Simulation summary

| Formula | Case | Functional | Remark | Result |
|---|---|---|---|---|
| Sc solute atom at the [1-10]-axis Σ11 symmetric tilt CSL boundary on the (113) plane of fcc Ir | solute coverage of one atom per 0.86 nm² | PBEsol | only its sign in r2SCAN was checked against measurements | free-surface minus interface segregation energy per solute atom (Rice-Wang, negative = embrittling), with the most stable site on either fracture surface -0.81 eV |
| hydroxylated α-Al2O3(0001), with 15.3 bridging OH per nm² | reaction O-H* + HfI4 → O-HfI3* + HI (first ligand exchange), 1.37 nm² cell | r²SCAN+rVV10 | a more strongly bound state lies off this path | zero-point vibrational energy (ZPVE) correction to the barrier height, measured from the adsorbed state -0.21 eV; ZPE(adsorbed state before reaction) − ZPE(separated reactants) 0.00 eV |